## Ti(0001) clean surface, reaction TiCl4 → TiCl3* + Cl* (dissociative adsorption), 1.19 nm² cell
r2SCAN+rVV10 results
remark: other bonds change too; r2SCAN+rVV10's magnetism here may be an artefact
zero-point correction to the transition-state energy (relative to the separated reactants): 0.00 eV
zero-point correction to the reaction energy (from the separated reactants to the product): 0.00 eV

## amorphous GeSe2, reaction Ge-Se + HCl → Ge-Cl + H-Se of one molecule with one Ge-Se bond, at one 2.35 Å bond picked as typical, with the attacked Ge bonded to 4 Se, and the leaving Se to 2 Ge at an angle of 107° to the bond
r2SCAN+rVV10 results
remark: a learned potential made the glass; the highest of 2 saddles
zero-point correction to the transition-state energy (relative to the free gas and the empty glass): 0.00 eV

## β-Si3N4(10-10) with a mixed termination of 4.5 NH2 nm⁻² and 4.5 NH nm⁻², etch step (*N)3Si(NH2) + HF(g) + H2O(g) → (*N)3SiF + H2O(g) + NH3(g) (HF replacing NH2, with H2O as the proton's relay), 1.32 nm² cell
r2SCAN+rVV10 results
zero-point correction to the transition-state energy (relative to the separated reactants): 0.18 eV
zero-point correction to the reaction energy (from the separated reactants to the separated products): 0.03 eV

## germanium (100)-(2×1) with a single hydrogen on each dimer atom, etch step (*Ge)2(*GeH)GeCl + Cl(g) → (*Ge)2GeCl2 + *GeH• (Cl• breaking the Ge-Ge dimer bond), 1.28 nm² cell
r2SCAN+rVV10 results
remark: its electronic state is in doubt; the etchant has already bound at the start; the saddle may be that of another motion; without the halogen atom's spin-orbit coupling
zero-point correction to the transition-state energy (relative to the separated reactants): 0.01 eV

## amorphous phase of Al2SiO5, reaction Si-O + H2 → Si-H + H-O of one molecule with one Si-O bond, at one 1.61 Å bond picked for a low product, with the attacked Si bonded to 4 O, and the leaving O to 1 Si and 1 Al at an angle of 113° to the bond
r2SCAN+rVV10 results
remark: a learned potential made the glass; other bonds change too; the highest of 2 saddles
zero-point correction to the transition-state energy (relative to the free gas and the empty glass): 0.09 eV

## amorphous phase of InGaZnO4, reaction Zn-O + NH3 → Zn-NH2 + H-O of one molecule with one Zn-O bond, at one 1.95 Å bond picked for a low transition state and for a low product, with the attacked Zn bonded to 4 O, and the leaving O to 2 Zn, 1 Ga and 1 In at angles of 90°, 104° and 157° to the bond
r2SCAN+rVV10 results
remark: a learned potential made the glass; other bonds change too; rough, as the saddle's unstable mode wasn't resolved; the attacked bond doesn't fully break; a higher saddle may lie on the way
zero-point correction to the transition-state energy (relative to the free gas and the empty glass): 0.09 eV

## amorphous phase of La2Hf2O7, reaction La-O + H2O → La-OH + H-O of one molecule with one La-O bond, at one 2.42 Å bond picked for a low transition state, with the attacked La bonded to 6 O, and the leaving O to 1 Hf and 2 La at angles of 104° and 131° to the bond
r2SCAN+rVV10 results
remark: a learned potential made the glass; other bonds change too; the attacked bond doesn't fully break; the energy may include a settling of the glass
zero-point correction to the transition-state energy (relative to the free gas and the empty glass): 0.00 eV
zero-point correction to the reaction energy (from the free gas and the empty glass): 0.10 eV

## amorphous Si2N2O with 1.7 × 10¹⁴ NH2/cm², 3.4 × 10¹⁴ OH/cm² and 3.4 × 10¹⁴ NH/cm², etch step (*N)(*O)2Si(NH2) + HCl(g) → (*N)(*O)2SiCl + NH3(g) (HCl replacing NH2), at the Si that starts bonded to O at 1.63, O at 1.64, N at 1.71 and N at 1.72 Å, whose 1.71 Å bond breaks, 1.18 nm² cell
r2SCAN+rVV10 results
remark: one patch of a glass that a learned potential made; one site of one small amorphous model; the saddle covers only a later part of the step; the surface is metastable, as it has a lower form
zero-point correction to the transition-state energy (relative to the separated reactants): 0.19 eV

## amorphous phase of Hf2Si2O5N2, reaction Hf-O + NH3 → Hf-NH2 + H-O of one molecule with one Hf-O bond, at one 2.03 Å bond picked as typical, with the attacked Hf bonded to 5 O and 1 N, and the leaving O to 1 Si and 2 Hf at angles of 84° and 131° to the bond
r2SCAN+rVV10 results
remark: a learned potential made the glass; other bonds change too; the attacked bond doesn't fully break
zero-point correction to the transition-state energy (relative to the free gas and the empty glass): 0.10 eV
zero-point correction to the reaction energy (from the free gas and the empty glass): 0.12 eV

## amorphous phase of GeS2, reaction S-S + H2O → S-OH + H-S of one molecule with one S-S bond, at one 2.02 Å bond picked as typical, with the attacked S bonded to 1 S and 1 Ge, and the leaving S to 1 S and 1 Ge at an angle of 105° to the bond
r2SCAN+rVV10 results
remark: a learned potential made the glass; the highest of 2 saddles
zero-point correction to the transition-state energy (relative to the free gas and the empty glass): -0.05 eV

## amorphous phase of As2Se3, reaction As-As + HCl → As-Cl + H-As of one molecule with one As-As bond, at one 2.5 Å bond picked as typical, with the attacked As bonded to 2 Se and 1 As, and the leaving As to 2 Se and 1 As at angles of 89° and 101° to the bond
r2SCAN+rVV10 results
remark: a learned potential made the glass; the highest of 2 saddles
zero-point correction to the transition-state energy (relative to the free gas and the empty glass): 0.03 eV

## amorphous TiSi2O6, reaction Ti-O + NH3 → Ti-NH2 + H-O of one molecule with one Ti-O bond, at one 1.79 Å bond picked as typical, with the attacked Ti bonded to 4 O, and the leaving O to 1 Si and 1 Ti at an angle of 129° to the bond
r2SCAN+rVV10 results
remark: a learned potential made the glass; the attacked bond doesn't fully break
zero-point correction to the transition-state energy (relative to the free gas and the empty glass): -0.03 eV